Calculated properties

compound; space group; system; theory; average DOS within approximately ±0.2 eV of the Fermi level [states/eV per atom]; average Fermi velocity [10⁵ m/s]; strain-induced change in total energy [meV/atom]; mean in-plane normal stress in the tension-positive convention [GPa]
Sc2NiAs; Amm2; -3% biaxial strain in the (001) plane; DFT-r2SCAN; 0.528; 3.122; 22.61; -7.173